Relaxed structures from a DFT study of these cases:
- bulk wurtzite Al0.67Sc0.33N; ordered alloy with zigzag chains of the rarer cation, stress-free
- bulk bcc W; stress-free
- a shorted capacitor of wurtzite Al0.67Sc0.33N (0001) between W(110) electrodes; 8 cation planes thick, ordered alloy with zigzag chains of the rarer cation, bcc W strained to fit the film, abrupt single-domain model

They can include metastable forms, forms that only their symmetry keeps from distorting, and reference structures, such as a clean host or a free molecule. Many lattices were held, and may come from another functional. Learned potentials proposed many of the starting structures, and made any amorphous part.

A periodic stack of film and electrode (48 Al, 72 N, 24 Sc and 60 W atoms), relaxed in r2SCAN+rVV10 with its third lattice vector free:
204
Lattice="5.6364 0 0 -2.8182 14.7152 0 -2.1011 -2.8291 31.5258" pbc="T T T"
Al 2.734 1.726 -0.001
Al 2.504 11.452 0.037
N 2.715 8.02 1.593
N -0.088 6.796 1.676
N 2.834 1.867 1.823
N -0.005 3.056 1.798
N -0.152 12.875 1.839
N 2.681 11.575 1.894
N 2.475 4.952 2.014
N 5.301 -0.021 2.053
Sc -1.031 4.903 2.198
N -0.461 9.798 2.176
Sc 1.784 0.018 2.273
Sc 1.649 9.811 2.269
Al 1.738 3.252 2.448
Al 1.665 6.629 2.368
Al -1.217 8.103 2.433
Al 4.567 1.676 2.479
Al -1.208 11.496 2.519
Al 1.635 13.021 2.453
N 1.55 6.732 4.231
N 4.455 1.784 4.332
N 1.638 3.145 4.309
N -1.302 7.958 4.279
N 1.571 12.939 4.323
N 1.855 0.024 4.448
N -0.963 4.892 4.391
N -1.251 11.614 4.375
N 1.795 9.811 4.467
Sc -0.23 -0.015 4.81
Sc 2.589 4.952 4.755
Sc -0.306 9.786 4.758
Al 2.663 1.687 4.914
Al -0.154 3.245 4.902
Al -0.207 6.564 4.883
Al 2.582 8.14 4.91
Al 2.595 11.486 4.919
Al -0.195 13.058 4.93
N 2.715 1.79 6.788
N -0.104 3.146 6.779
N -0.123 6.68 6.759
N 2.683 8.029 6.775
N 2.676 11.592 6.795
N -0.127 12.958 6.806
N 2.482 4.923 6.925
N -0.372 9.807 6.936
N -0.334 0.004 6.972
Sc 1.745 0.018 7.337
Sc -1.082 4.909 7.322
Sc 1.71 9.813 7.287
Al 4.498 1.689 7.38
Al 1.679 3.246 7.371
Al 1.656 6.583 7.381
Al -1.169 8.131 7.371
Al -1.169 11.491 7.371
Al 1.658 13.046 7.398
N -1.236 8.03 9.25
N 4.411 1.789 9.261
N 1.594 3.141 9.254
N 1.583 6.688 9.26
N -1.232 11.592 9.257
N 1.588 12.944 9.279
N 1.811 9.815 9.438
N 1.818 0.01 9.486
N -1.003 4.912 9.469
Sc -0.276 0.007 9.807
Sc 2.544 4.914 9.81
Sc -0.271 9.813 9.787
Al 2.632 1.698 9.872
Al -0.185 3.228 9.869
Al -0.194 6.599 9.873
Al 2.623 8.141 9.863
Al -3.009 11.489 9.868
Al -0.193 13.03 9.878
N 2.703 1.798 11.745
N -0.114 3.126 11.744
N -0.112 6.704 11.748
N 2.709 8.047 11.742
N -2.928 11.585 11.749
N -0.115 12.928 11.756
N -0.336 9.817 11.935
N -0.355 0.008 11.972
N 2.469 4.911 11.961
Sc 1.753 0.005 12.263
Sc -1.063 4.914 12.264
Sc 1.741 9.818 12.303
Al -1.167 1.702 12.369
Al 1.655 3.222 12.366
Al 1.668 6.609 12.352
Al -1.151 8.147 12.362
Al -1.153 11.486 12.37
Al 1.664 13.022 12.36
N -1.267 1.816 14.247
N 1.558 3.114 14.241
N 1.599 6.71 14.218
N -1.222 8.053 14.238
N 1.591 12.915 14.234
N -1.225 11.58 14.251
N 1.83 -0.004 14.419
N -0.983 4.921 14.414
N 1.823 9.824 14.479
Sc -0.283 0.012 14.694
Sc 2.55 4.907 14.703
Al -0.174 6.604 14.827
Sc -0.262 9.816 14.823
Al -0.182 13.032 14.845
Al 2.596 1.686 14.87
Al -0.209 3.235 14.862
Al 2.638 8.131 14.863
Al -2.994 11.506 14.884
N -0.072 6.704 16.695
N -2.902 8.009 16.731
N -0.104 12.921 16.72
N -0.427 0.02 16.785
N 2.631 1.799 16.767
N -0.154 3.131 16.765
N 2.477 4.897 16.816
N -2.894 11.636 16.782
N -0.338 9.812 17.007
Sc -1.088 4.951 17.243
Sc 1.668 -0.026 17.28
Al -1.215 1.655 17.324
Sc 1.784 9.803 17.319
Al 1.665 13.088 17.346
Al 1.63 3.295 17.367
Al 1.709 6.538 17.351
Al -1.12 8.115 17.378
Al -1.111 11.501 17.404
W -0.491 9.786 19.742
W -1.334 0.008 19.842
W 2.435 2.38 19.919
W -0.392 2.5 19.915
W -2.378 12.252 19.908
W 0.438 12.311 19.91
W -2.4 4.951 19.953
W 0.487 4.976 20.016
W -1.447 7.367 20.014
W 1.367 7.418 20.009
W 1.451 -0.033 20.063
W -3.303 9.803 20.091
W -0.484 -1.224 22.131
W 2.37 -1.231 22.137
W 3.321 1.245 22.135
W 0.475 1.253 22.133
W -1.401 3.692 22.141
W -1.401 11.04 22.149
W 1.376 11.036 22.144
W 1.425 3.694 22.157
W -0.465 6.14 22.195
W 2.355 6.136 22.208
W -2.345 8.593 22.208
W 0.447 8.6 22.201
W -1.39 0.016 24.358
W 1.389 0.019 24.362
W -0.469 2.47 24.399
W 2.37 2.467 24.382
W -2.335 4.916 24.418
W 0.483 4.909 24.431
W -1.399 7.357 24.448
W -3.302 9.81 24.439
W -0.49 9.812 24.438
W -2.363 12.261 24.378
W 0.469 12.262 24.394
W 1.41 7.36 24.457
W 2.391 -1.155 26.473
W -2.377 1.232 26.618
W 0.453 1.222 26.602
W 1.437 3.664 26.647
W -0.512 -1.213 26.695
W -1.397 3.683 26.66
W -3.259 6.12 26.703
W -0.448 6.11 26.713
W -2.321 8.562 26.674
W 0.467 8.577 26.704
W -4.305 11.005 26.654
W -1.508 11.053 26.684
N 1.085 -1.887 27.917
W 3.028 -2.315 28.701
W -0.542 2.485 28.76
W -3.242 9.641 28.835
W -1.545 0.034 28.879
W 2.289 2.309 28.91
W 0.622 4.825 28.879
W -1.23 7.276 28.933
W 1.462 7.261 28.935
W 1.061 -0.047 29.007
W -2.29 4.85 29.009
W -0.586 9.857 29.017
W -2.925 12.008 29.296
N -0.617 3.887 30.458
N 2.418 -0.982 30.589
N -0.396 0.3 30.783
N -3.51 8.65 30.818
N -0.533 10.08 31.032
N -0.194 -2.786 31.338
N 2.539 2.024 31.331
Al -2.353 3.701 31.341
Al 0.147 5.505 31.309
Sc 0.492 2.155 31.355
N -0.708 7.143 31.392
Sc 0.453 11.841 31.407
Al -2.206 0.412 31.483
Sc -2.675 6.841 31.522
Al -2.342 10.105 31.478
